At the DFT (r2SCAN) level, Mn substituting for Ru at the Σ5 (310)[001] symmetric tilt grain boundary in RuAl with the CsCl structure (substitutional at a Ru site 3.2 Å from the GB plane, one solute per 0.84 nm²) (remark: not checked against measurements) shows a segregation energy relative to a substitutional site in bulk RuAl (negative = favorable segregation) of 0.17 eV.

According to DFT (r2SCAN), Ti substituting for Ru at the metastable form of the coincidence interface of RuAl(110) with O-terminated α-quartz SiO2(0001) (substituting for Ru 0.5 Å from the interface plane, one solute atom per 1.26 nm², matched at 10:6 surface cells, rotated by 0°, SiO2 strained by 1.1% and -1%) (remark: not checked against measurements; an idealized interface, with no sites tried inside the SiO2; the partner has distorted; the clean interface may be only metastable; the host has moments that may be an artifact; the interface was relaxed in a higher electronic state) has a segregation energy relative to a substitutional site in bulk RuAl (negative = favorable segregation) of -3.60 eV.

At the DFT (PBEsol) level, Cl replacing Ru at the coincidence heterointerface of RuAl(110) and the Ta-terminated (0001) face of WC-prototype TaN (A = 1.51 nm² per solute, coincidence lattice of 6:10 surface meshes, azimuthal rotation 24.7°, TaN strained by 1.6% and -0.5%) (remark: not checked against measurements; an idealized interface, with no sites tried inside the TaN) shows a solute binding energy at the most stable site relative to a substitutional site in bulk RuAl, negative if bound of -0.77 eV.

At the DFT (r2SCAN) level, Ru substituting for Al at the RuAl(110)/Ti-terminated TiN(111) coincidence interface (substituting on the most compressed Al site, one antisite atom per 1.64 nm², matched at 13:21 surface cells, rotated by 11.3°, TiN strained by 1.7% and -1.2%) (remark: not checked against measurements; an idealized interface, with no sites tried inside the TiN) shows a segregation energy relative to a substitutional site in bulk RuAl (negative = favorable segregation) of 0.17 eV.